grain-boundary H in bcc Mo (Σ5 (001) twist), interstitial occupancy, solute areal density of 1.01×10¹⁴ cm⁻²
functional: LAK + Landauer transport
remark: the same calculation in r2SCAN missed its lab check on pure metals' clean boundaries; may not be converged
RA_doped − RA_clean: 0.040 fΩ m²
area-normalized resistance: 1.23 fΩ m²
mean reflection coefficient for electrons: 59.5 %
specific Landauer conductance (per unit area): 0.4845 ×10¹⁵ S/m²

Ta at the Σ5 (210)[001] symmetric tilt grain boundary in fcc Cu, substituting for Cu, 7.0 solute atoms per nm²
functional: r²SCAN + Landauer transport
remark: this method missed its lab check on pure metals' clean boundaries; may not be converged
RA_doped − RA_clean: 0.824 fΩ m²
area-normalized resistance: 0.965 fΩ m²
mean reflection coefficient for electrons: 52.8 %
specific Landauer conductance (per unit area): 0.5468 ×10¹⁵ S/m²

W at the Σ7 (0001) twist grain boundary in hcp Ru, substituting for Ru, 0.75 solute atoms per nm²
functional: PBEsol + Landauer transport
remark: the same calculation in r2SCAN missed its lab check on pure metals' clean boundaries; may not be converged
RA_doped − RA_clean: 0.013 fΩ m²
area-normalized resistance: 0.638 fΩ m²
mean reflection coefficient for electrons: 51.7 %
specific Landauer conductance (per unit area): 0.8099 ×10¹⁵ S/m²

S substituting for Al at the Σ3 (112)[11̄0] symmetric tilt grain boundary in CsCl-type NiAl, 1.24 solutes per nm² of boundary
functional: PBEsol + Landauer transport
remark: the same calculation in r2SCAN missed its lab check on pure metals' clean boundaries; may not be converged
RA_doped − RA_clean: 0.17 fΩ m²
area-normalized resistance: 0.450 fΩ m²
mean reflection coefficient for electrons: 32.1 %
specific Landauer conductance (per unit area): 0.7131 ×10¹⁵ S/m²